Compound & Space group & Case & experiment & Functional & Remark & Result \\
\hline
Sc5GeSe2S3 & C2/m & - & - & r²SCAN+SOC & - & average DOS within approximately ±0.4 eV of the Fermi level 0.230 states/eV per atom; energy of mixing ΔE_mix (reference states: Sc5GeSe5 and Sc5GeS5, both in space group C2/m) 12.62 meV per atom \\
Rh7Ga & Fm-3m & Ga-site In (InGa), 1 in every 4 substituted & - & r²SCAN+SOC & - & substitution energy E_sub 0.58 eV \\
SrVZnF6 & P312 & - & - & GGA-PBEsol & - & elastic stiffness coefficient c44 33.56 GPa; max. atomic spin moment ms 2.353 Bohr magnetons; isotropic Poisson ratio (VRH) 0.362; isotropic aggregate VP 4.963 km/s; polycrystalline shear wave velocity 2.311 km/s; elastic Debye temperature θD 319.0 K \\
AgBrCl & P21/m & two-dimensional structure, 1 monolayer & - & rVV10 & - & computed energy gap 0.00 eV \\
FeAl6Ge2 & P31m & Si substituting for Ge, 1 in 12 & - & MACE-MPA-0 (machine-learned potential) & - & substitution energy E_sub -0.02 eV \\
SnGe3C & Cm & - & - & r²SCAN & - & average DOS within approximately ±0.4 eV of the Fermi level 0.115 states/eV per atom \\
orthorhombic Sb2S3 & - & - & band gap = 1.7 eV (orthorhombic, 300 K) & r²SCAN50 & - & computed largest energy gap near the Fermi level 3.757 eV; computed HOMO-LUMO energy gap ΔEHL 3.757 eV \\
MnFe4B2P & Fmmm & Ni substituting for Mn, 1 in 4 & - & GGA-PBEsol & - & cell parameter a 7.613 Å; unit-cell parameter b 7.617 Å; c 10.15 Å; ⟨dNN⟩ (dopant site, 4-fold coordination) 2.122 Å; relative change in volume per atom -0.450 % \\
Ta2WMo3N4 & P4mm & (110) surface, 4.2 Å film & - & HSE & - & average DOS within approximately ±0.2 eV of the Fermi level 0.581 states/eV per atom \\
Ba2V3O9 & P21 & Ba-site La (La_Ba) (10-fold site), 1 in every 4 substituted & - & AM05 & - & computed largest energy gap near the Fermi level 2.074 eV \\
Pb2Cl5F & I4mm & - & - & PET-MAD-S 1.6 (machine-learned potential) & doubtful: the cell and its end members may not have kept one structure & energy of mixing ΔE_mix (reference states: PbF3 and PbCl3, both in space group Fm-3m) -2.005 meV per atom \\
Cs2PdAuO4 & Amm2 & (010) surface, slab thickness = 13.0 Å & - & GGA-PBEsol & - & electron work function 3.70 eV \\
Sn2Ge5 & P1 & neutral Ge antisite on the Sn site (GeSn) (site 2 of 4), 28-atom simulation cell, Sn-rich chemical potentials & - & HSE & doubtful: it includes the strain energy of another functional's geometry & E_form -0.11 eV \\
La2Fe4AsPN2 & Amm2 & - & - & MACE-MPA-0 (machine-learned potential) & - & elastic Debye temperature θD 355.7 K \\
SrMnSb2 & P4/nmm & (101) surface, slab thickness = 12.2 Å & - & MACE-MPA-0 (machine-learned potential) & not the ground state & specific surface energy 0.48 J/m^2 \\
InAl2P2As & - & (100) film, about 8 Å thick (on the ordered crystal's own axes) & - & GGA-PBEsol & - & electron affinity χ 4.27 eV \\